Compound  Symmetry  System  Theory  Result
ordered CdS₀.₅Te₀.₅  #156  biaxially strained by +3% in the ordered crystal's own (0001) plane  HSE06+D3(BJ)  calculated maximum gap around the Fermi energy 1.031 eV; calculated energy gap between occupied and unoccupied states 1.031 eV
(010) SnSi₂ surface  #44  H-passivated thin film, t = 18.4 Å  HSE06@PBE  calculated E_g^dir 1.042 eV